First-principles data

4H-SiC(000-1), with one H on each top C atom, surface C atom (bonded to 3 Si, and to O of the adsorbate; level with the adsorbate-free surface's top heavy atom) beside reacted atomic O (turned into OH (with H from the slab, on C)), coverage 1.02 per nm²; HSE06 ΔSCF on r²SCAN+rVV10 geometries (remark: other products may be lower); core-level C 1s binding energy (from the vacuum level of the adsorbate-free surface, calibrated to one measured line): 287.68 eV; core-level C 1s binding-energy shift (relative to the substrate's own line): 1.72 eV
pristine Ru(0001), C atom (in C12H13Ru; bonded to 2 C and Ru, and to Ru of the surface) of reacted (benzene)(1,3-cyclohexadiene)ruthenium (split into C12H13Ru (on Ru) and H (on Ru)), adsorbed at an areal density of 0.99/nm²; PBEsol ΔSCF on r²SCAN+rVV10 geometries (remark: its lab check passed, but had no case like this; other products may be lower); core-level C 1s binding energy (from the Fermi level, calibrated to one measured line): 284.26 eV
α-cristobalite SiO₂(101) surface with 4.9 single silanol groups per nm², C atom (in C8H19MoN2; bonded to 3 H and C; one of 6 alike) of the adsorbed product of the step O-Mo(NtBu)2(NMe2)* → O-MoH(NtBu)2* + MeN=CH2 (earlier: Mo(NtBu)2(NMe2)2 binds at O-H and loses NMe2 as HNMe2), adsorbed at an areal density of 0.61/nm²; r²SCAN ΔSCF on r²SCAN+rVV10 geometries (remark: its lab check passed, but had no case like this; the product may have lower forms); core-level C 1s binding energy (from the vacuum level of the adsorbate-free surface, calibrated to one measured line): 289.99 eV
0.5 ML O(3-fold hollow)/Mo(110)-(2×1), C atom (in C2H8NSi; bonded to 3 H and N; one of 2 alike) of reacted SiH3(NMe2) (split into C2H8NSi (on Mo and O) and H (on Mo)), adsorbed at an areal density of 0.89/nm²; PBEsol ΔSCF on r²SCAN+rVV10 geometries (remark: its lab check passed, but had no case like this; other products may be lower); core-level C 1s binding energy (from the Fermi level, calibrated to one measured line): 285.70 eV
bare C54-TiSi2(001), C atom (in C4F3; bonded to F and C, and to Si and Ti of the surface) of reacted hexafluorobutadiene (split into C4F3 (on Si and Ti) and 3 × F (on Ti)), coverage 0.64 per nm²; RPBE ΔSCF on r²SCAN+rVV10 geometries (remark: its lab check passed, but had no case like this; the thin slab distorts; the surface is metastable, as it has a lower form; other products may be lower); core-level C 1s binding energy (from the Fermi level, calibrated to one measured line): 285.20 eV
fluorinated wurtzite ZnO(10-10), with 11.9 F per nm², C atom (in CHO2; bonded to H and 2 O) of reacted HCOOH (split into CHO2 (on Zn) and H (on O)), coverage 0.75 per nm²; r²SCAN ΔSCF on r²SCAN+rVV10 geometries (remark: its lab check passed, but had no case like this; the surface is metastable, as it has a lower form; other products may be lower; less sure, as electrons probably drifted into a level that the hole pulls down); core-level C 1s binding energy (from the vacuum level of the adsorbate-free surface, calibrated to one measured line): 295.22 eV
hydroxylated α-Al₂O₃(0001) termination with 15.3 μ-OH/nm², C atom (in C8H11O2Si; bonded to 3 H and O; one of 2 alike) of the adsorbed product of the step O-H* + SiPh(OMe)3 → O-SiPh(OMe)2* + MeOH, adsorbed at an areal density of 0.73/nm²; r²SCAN ΔSCF on r²SCAN+rVV10 geometries (remark: its lab check passed, but had no case like this; the product may have lower forms); core-level C 1s binding energy (from the vacuum level of the adsorbate-free surface, calibrated to one measured line): 291.21 eV
bare RuAl(110), C atom (bonded to O and Cr; one of 2 alike) of intact adsorbed Cr(CO)6, coverage 1.00 per nm²; RPBE ΔSCF on r²SCAN+rVV10 geometries (remark: its lab check passed, but had no case like this; at best metastable, as a reacted form is lower); core-level C 1s binding energy (from the Fermi level, calibrated to one measured line): 285.48 eV